DFT results

compound  space group  case  functional  calculated band gap [eV]
Ag2 O3  Fdd2, #43  +1.5% strain applied along the [001] axis  vdW-DF2  0.17
B3As2Sb  P3m1  -  GW (G0W0@r²SCAN)  1.35
Mo2RhCu  Pmmm  -  MS-PBEl  0.00
NbCu2  I4/mmm  on the lattice of NbNi2  HSE06  0.00